Computed values

formula & symmetry & system & method & remark & result \\
\hline
Nb$_4$Mn$_2$In$_5$ & P2/m, monoclinic & - & r²SCAN & - & Fermi-level density of states 0.43 per eV per atom \\
Ba$_4$Au & I4$_1$/amd, tetragonal & - & r²SCAN & - & logarithmic volume derivative of the magnetic moment -0.91; modulus of hydrostatic compression 12.2 GPa \\
CaBi2RuO8 & P2/m & - & r²SCAN & - & Bi quadrupolar coupling constant C$_Q$ (absolute value) 202 MHz; highest nuclear quadrupole resonance frequency of bismuth 33.6 MHz; electric field gradient V$_{zz}$ at Ru 9.50 ×10²¹ V/m²; ruthenium electric field gradient (EFG) asymmetry parameter 0.47; Ru quadrupolar coupling constant C$_Q$ (absolute value) 106 MHz; highest nuclear quadrupole resonance frequency of ruthenium 30.5 MHz \\
Zr$_3$Ir$_2$CuZnAl$_2$ & Amm2, orthorhombic & - & r²SCAN & - & zinc 3d occupation number per atom 9.9; centroid of the occupied Zn 3d PDOS (E$_F$ = 0) -7.29 eV; aluminum 3p occupation number per atom 2.5; centroid of the occupied Al 3p PDOS (E$_F$ = 0) -3.15 eV \\
Ba$_2$CuOsO$_6$ & I4/mmm, tetragonal & - & r²SCAN & - & shear modulus 50.8 GPa; Young modulus 134 GPa; Poisson ratio (ν) 0.32; ρ$_{calc}$ 7.78 g/cc; modulus of hydrostatic compression 118 GPa; universal elastic anisotropy index 1.1 \\
C$_{13}$H$_{16}$O$_4$ & P-1, triclinic & - & HSE06 & - & calculated VBM–CBM gap 3.71 eV \\
Ti3P-type Nb$_3$Si & P4$_2$/n, tetragonal & - & r²SCAN & - & elastic tensor component C$_{11}$ 272 GPa; elastic tensor component C$_{12}$ 179 GPa; elastic tensor component C$_{13}$ 131 GPa; elastic tensor component C$_{33}$ 290 GPa; elastic tensor component C$_{44}$ 86.5 GPa; elastic tensor component C$_{66}$ 95.8 GPa \\
C$_4$H$_{12}$Cl$_4$Se$_2$Te & P2$_1$/c, monoclinic & - & r2SCAN+rVV10 & - & bulk modulus B$_0$ 12 GPa \\
Zr$_2$TiAuN & P4/mmm, tetragonal & - & r²SCAN & - & reflectance at 450 nm 52 %; reflectance at 550 nm 53 %; reflectance at 633 nm 52 %; reflectance at 650 nm 52 % \\
Au2InBi & Pmmn & - & HSE06 & - & calculated VBM–CBM gap 0.00 eV \\
K$_2$C$_4$O$_2$S$_2$·2H$_2$O & P2$_1$/c, monoclinic & - & r2SCAN+rVV10 & - & elastic tensor component C$_{44}$ 11.9 GPa; elastic tensor component C$_{55}$ 11.1 GPa; elastic tensor component C$_{66}$ 8.4 GPa; elastic tensor component C$_{15}$ 2.2 GPa; elastic tensor component C$_{25}$ 4.4 GPa; elastic tensor component C$_{35}$ -0.1 GPa \\
VGa12Al6 & R-3 & - & r²SCAN & - & Fermi-level density of states 0.26 per eV per atom \\
La$_2$Pd$_5$Ga$_4$ & Fmmm, orthorhombic & - & r²SCAN & - & Pd–Ga nearest-neighbor distance 2.49 Å; La–Ga nearest-neighbor distance 3.24 Å \\
alpha-TmAlB$_4$ & - & - & r²SCAN & - & average volume per atom 9.9 Å^3/atom \\
PdIn$_{10}$S$_{10}$ & Pbam, orthorhombic & - & r2SCAN+rVV10 & - & electron DOS effective mass 0.19 mₑ; N$_c$ at 300 K 2.1e+18 per cm³; gap to the next-higher conduction band 0.70 eV; effective mass of holes 1.6 mₑ; hole density-of-states effective mass 2.1 mₑ; N$_V$ (300 K) 7.4e+19 per cm³ \\
HfCu2 & P6/mmm & - & r²SCAN & metallic, and in good metals electrons carry most of the heat & Pugh's ratio B/G 2.57; speed of longitudinal sound waves 4.33 km/s; shear wave velocity 2.19 km/s; mean sound speed 2.46 km/s; characteristic Debye temperature Θ 298 K; minimum phonon thermal conductivity 0.81 W m-1 K-1 \\
C$_{16}$H$_{11}$ClN$_2$O$_4$ & P-1, triclinic & - & r2SCAN+rVV10 & - & conduction-band effective mass 45.00 mₑ \\
SrMgP$_3$O$_2$N$_5$ & P2$_1$/c, monoclinic & - & r²SCAN & - & average Bader charge of Sr 1.67 e; average Bader charge of Mg 1.75 e; average Bader charge of P 3.69 e; average Bader charge of O -1.63 e; average Bader charge of N -2.25 e \\
CeNi$_5$Si$_2$ & Immm, orthorhombic & - & r²SCAN & - & Ce 5d partial density of states at the Fermi level per eV per Ce atom 0.41; Ce 4f partial density of states at the Fermi level per eV per Ce atom 1.67; Ni 3d partial density of states at the Fermi level per eV per Ni atom 0.56; Si 3p partial density of states at the Fermi level per eV per Si atom 0.33 \\
Ba$_2$Cu$_2$IrO$_6$ & R-3m, rhombohedral & - & r²SCAN & - & logarithmic volume derivative of the magnetic moment 0.70; modulus of hydrostatic compression 110 GPa \\
C20H16Br2CuN8S2 & P-1 & - & r2SCAN+rVV10 & - & C–H nearest-neighbor distance 1.08 Å; C–N nearest-neighbor distance 1.30 Å; d$_{NN}$(C–C) 1.39 Å; C–S nearest-neighbor distance 1.71 Å; Cu–N nearest-neighbor distance 1.97 Å; Cu–Br nearest-neighbor distance 2.41 Å \\
ScPd$_2$Au & Pmmn, orthorhombic & - & r²SCAN & metallic, and in good metals electrons carry most of the heat & Pugh's ratio B/G 3.21; speed of longitudinal sound waves 4.34 km/s; shear wave velocity 2.03 km/s; mean sound speed 2.29 km/s; characteristic Debye temperature Θ 268 K; minimum phonon thermal conductivity 0.72 W m-1 K-1 \\
Mg$_5$Al$_2$Sn & I4/mcm, tetragonal & 119Sn Mössbauer parameters & r²SCAN & - & chemical isomer shift of tin relative to SnO$_2$ or CaSnO$_3$ 2.13 mm/s; ΔE$_Q$(Sn) -0.33 mm/s; electric field gradient V$_{zz}$ at Sn 3.98 ×10²¹ V/m²; tin electric field gradient (EFG) asymmetry parameter 0.00 \\
Sr2IrTaO6 & C2/m & - & r2SCAN shifted to the HSE06 gap & - & n(0) 2.24; clamped-ion dielectric permittivity ε(∞) 5.03; real refractive index (589 nm) 2.32; long-wavelength refractive-index anisotropy 0.014; refractive-index anisotropy at 589 nm 0.015; Abbe number V$_d$ 20 \\
Ni$_5$Pt & Cmmm, orthorhombic & - & r²SCAN & - & d$_{NN}$(Ni–Ni) 2.46 Å; Ni–Pt nearest-neighbor distance 2.54 Å \\
K$_4$ThMo$_4$O$_{16}$ & I4$_1$/a, tetragonal & - & r²SCAN & - & energy offset between the first and second valence bands 0.00 eV \\
Sr$_2$SnTe$_4$ & Ama2, orthorhombic & - & r2SCAN+rVV10 & - & energy offset between the first and second valence bands 0.00 eV \\
Ca2MgZn4Al3 & P-4m2 & - & r²SCAN & - & Fermi-level density of states 0.40 per eV per atom \\
YScCr$_2$O$_6$ & R3, rhombohedral & - & r2SCAN+U & - & oxygen 2p occupation number per atom 5.0; oxygen 2p band centre (filled states only, valence band top at zero) -3.24 eV \\
Y3Pd2Ag3 & P-62m & - & r²SCAN & metallic, and in good metals electrons carry most of the heat & Pugh's ratio B/G 2.72; speed of longitudinal sound waves 3.98 km/s; shear wave velocity 1.98 km/s; mean sound speed 2.22 km/s; characteristic Debye temperature Θ 237 K; minimum phonon thermal conductivity 0.57 W m-1 K-1 \\
Mn2Pt4Zn3 & C2/m & - & r²SCAN & - & magnetization M 0.00 μ_B/atom \\
Ba2Pt4GaSb3 & P-4m2 & - & r²SCAN & - & gallium 4p occupation number per atom 2.2; centroid of the occupied Ga 4p PDOS (E$_F$ = 0) -3.18 eV; antimony 5s occupation number per atom 1.7; centroid of the occupied Sb 5s PDOS (E$_F$ = 0) -9.95 eV; antimony 5p occupation number per atom 3.6; centroid of the occupied Sb 5p PDOS (E$_F$ = 0) -3.73 eV \\